Compound & Symmetry & Method & V/N [A^3/atom] \\
\hline
Ta3V2CN4 & P3m1 & SevenNet-l3i5 (machine-learned potential) & 10.4 \\